First-principles data

Cs$_8$Pb$_3$Sn$_2$S$_4$ (space group P1), (110) facet; r²SCAN+rVV10; surface formation energy: 0.2 J/m2
Y$_8$Si (space group C2/m); r²SCAN; volumetric mass density: 4.36 g/cm³; decomposition energy (negative if stable): 49 meV/atom; cohesive energy (E$_{coh}$): 4.36 eV atom⁻¹; N(E$_F$): 0.78 per eV per atom
Ti$_3$VFe$_2$C (space group Fd$\bar{3}$m); r²SCAN; maximum local magnetic moment: 2.18 Bohr magnetons; volume magnetization μ$_{0M}$: 0.14 T; absolute spin polarisation at the Fermi level: 23 %
Ba$_3$Cr$_2$MnRu$_3$H$_{18}$ (space group Cc); r²SCAN; rigidity modulus: 27 GPa; tensile modulus: 69 GPa
InWO (space group P-3); r²SCAN; volumetric mass density: 10.15 g/cm³; decomposition energy (negative if stable): 103 meV/atom; cohesive energy (E$_{coh}$): 5.35 eV atom⁻¹; N(E$_F$): 0.25 per eV per atom
Co$_5$Ga$_6$ (space group Immm), (001) facet; r²SCAN; surface formation energy: 1.5 J/m2
GeMoO$_4$ (space group P$\bar{4}$2$_1$m); r²SCAN; average volume per atom: 10 Å3/atom
Zr$_2$VMn$_3$ (space group P6$_3$/mmc); r²SCAN; E$_f$: -0.2 eV atom⁻¹
MgB$_4$O$_6$F$_2$ (space group P4$_1$2$_1$2); r²SCAN+rVV10; volumetric mass density: 2.99 g/cm³; decomposition energy (negative if stable): 85 meV/atom; cohesive energy (E$_{coh}$): 6.32 eV atom⁻¹
V$_3$CrB$_6$ (space group Amm2); r²SCAN; E$_f$: -0.7 eV atom⁻¹
MgMn$_2$N$_2$ (space group C2/m), (100) facet; r²SCAN; work function φ: 4.0 eV
Cu$_3$CdSbS$_5$ (space group C222); r²SCAN+rVV10; net magnetic moment μ: 0.0 μB/atom
Rh$_2$NbAl (space group P4/mmm), (103) facet; r²SCAN; work function φ: 4.5 eV
Hf$_2$V$_5$Ni$_3$ (space group Cmcm); r²SCAN; average volume per atom: 14 Å3/atom
La2GaP (space group Cmcm); r²SCAN, harmonic; lowest Γ-point optical phonon frequency (r2SCAN, negative if imaginary): 44 1/cm; highest Γ-point phonon frequency without LO-TO splitting (r2SCAN): 253 1/cm; lowest cell-doubling phonon frequency (r2SCAN, negative if imaginary): 26 1/cm; r²SCAN minimum phonon frequency (negative if imaginary, otherwise set to 0): 0 1/cm; upper limit of the r2SCAN phonon spectrum: 260 1/cm; ⟨ω$_{ph}$⟩ (r2SCAN): 134 1/cm
VWNi$_2$ (space group P2$_1$/m); r²SCAN; E$_f$: -0.1 eV atom⁻¹